1. tetragonal Sr3Mn2O7 (strontium manganese oxide) (space group I4/mmm): revPBE (remark: doubtful) average DOS within approximately ±0.4 eV of the Fermi level 0.200 states/eV per atom, spin polarization P close to the Fermi level 73.63 %
2. tetragonal Hf2NbTiO8 (hafnium niobium titanium oxide) (space group P-4m2): r²SCAN+rVV10 (remark: doubtful) average DOS within approximately ±0.4 eV of the Fermi level 0.288 states/eV per atom, spin polarization P close to the Fermi level 36.05 %
3. orthorhombic Hf3ZrSe8 (hafnium zirconium selenide) (space group Cmmm): WC (remark: doubtful) average DOS within approximately ±0.4 eV of the Fermi level 0.362 states/eV per atom
4. orthorhombic intermetallic Lu4CoSn8 (space group Pmm2): PBEsol average DOS within approximately ±0.4 eV of the Fermi level 0.495 states/eV per atom
5. orthorhombic Hf2VN3 (hafnium vanadium nitride) (space group Immm), FM: r2SCAN average DOS within approximately ±0.4 eV of the Fermi level 0.263 states/eV per atom, spin polarization P close to the Fermi level 15.08 %, largest single-site spin moment (m_max) 1.758 Bohr magnetons
6. orthorhombic VWO5 (vanadium tungsten oxide) (space group Pmn21), (001) plane strained biaxially by -2.4%: PBEsol average DOS within approximately ±0.4 eV of the Fermi level 0.286 states/eV per atom, spin polarization P close to the Fermi level 57.10 %, largest single-site spin moment (m_max) 0.637 Bohr magnetons, total energy per atom referenced to zero strain 13.66 meV atom⁻¹, mean in-plane stress σ∥ (positive = tensile) -7.703 GPa
7. tetragonal intermetallic Hf2MnCo (space group I4mm): RPBE (remark: doubtful: the average over energy may be far from the value at the Fermi level itself, and can even change the other way) average DOS within approximately ±0.4 eV of the Fermi level 0.707 states/eV per atom
8. hexagonal VW2MoSe8 (vanadium tungsten molybdenum selenide) (space group P-6m2): PBE average DOS within approximately ±0.4 eV of the Fermi level 0.155 states/eV per atom, spin polarization P close to the Fermi level -24.99 %, largest single-site spin moment (m_max) 1.179 Bohr magnetons